With r2SCAN+rVV10 on rescaled rev-vdW-DF2 geometries, we obtain for Nb_Ir in the outermost atomic layer of Ir(111) (remark: the same calculation in rev-vdW-DF2 missed its lab check on pure metals) a formation energy of substitutional Nb on the Ir site (referenced to the elemental solids) of -2.06 eV and an E_segr from a like site at 4.4 Å depth to this site (negative if exothermic) of 0.17 eV.

Calculations on Rh in place of one Al atom 2.2 Å below the Al/Ir-terminated IrAl(110) surface with r2SCAN+rVV10 on rescaled rev-vdW-DF2 geometries (remark: the same calculation in rev-vdW-DF2 missed its lab check on pure metals) yield a formation energy of substitutional Rh on the Al site (referenced to the elemental solids) of 3.32 eV and an E_segr from a like site at 4.4 Å depth to this site (negative if exothermic) of -0.42 eV.

With RPBE on rescaled rev-vdW-DF2 geometries, we obtain for a single F-for-Ti substitution 4.7 Å under the terminating Si plane of C54 TiSi2(111) (lattice parameters a < b < c, F moves off the lattice site on relaxation) (remark: the same calculation in rev-vdW-DF2 missed its lab check on pure metals; the clean surface is partly reconstructed) a reaction energy for substituting F for Ti, consuming HF(g) and yielding ½ H2(g) and Ti(s) of 4.65 eV.

Calculations on Sb substituting for one Mo atom at a depth of 2.1 Å in Mo(110) with BEEF-vdW on rescaled rev-vdW-DF2 geometries (remark: the same calculation in rev-vdW-DF2 missed its lab check on pure metals) yield a formation energy of substitutional Sb at the Mo site relative to SbH3(g) − 3/2 H2(g) and Mo(s) of -0.32 eV and an E_segr from a like site at 4.4 Å depth to this site (negative if exothermic) of 0.26 eV.

Calculations on N substituting for one Ru atom at a depth of 4.6 Å in Ru(10-10) (off-site relaxation of N) with r2SCAN+rVV10 on rescaled rev-vdW-DF2 geometries (remark: the same calculation in rev-vdW-DF2 missed its lab check on pure metals) yield a formation energy of substitutional N at the Ru site relative to NH3(g) − 3/2 H2(g) and Ru(s) of 4.27 eV.

Calculations on S in place of one Si atom 4.2 Å below the Ru/Si-terminated CsCl-type RuSi(110) surface with r2SCAN+rVV10 on rescaled rev-vdW-DF2 geometries (remark: the same calculation in rev-vdW-DF2 missed its lab check on pure metals) yield a S_Si defect formation energy with chemical potentials from gas-phase H2S minus H2 for S and the elemental solid for Si of 2.44 eV.

Calculations on Al in place of one Nb atom 3.3 Å below the Si-terminated NbSi2(10-12) surface with r2SCAN+rVV10 on rescaled rev-vdW-DF2 geometries (remark: the same calculation in rev-vdW-DF2 missed its lab check on pure metals) yield a formation energy of substitutional Al on the Nb site (referenced to the elemental solids) of 2.83 eV and an E_segr from a like site at 4.1 Å depth to this site (negative if exothermic) of -0.47 eV.

Calculations on Mg_Al in Al3Sc(111) (Al/Sc-terminated, site depth 2.5 Å) with rev-vdW-DF2 (remark: this method missed its lab check on pure metals) yield a formation energy of substitutional Mg on the Al site (referenced to the elemental solids) of 0.65 eV and an E_segr from a like site at 4.9 Å depth to this site (negative if exothermic) of 0.07 eV.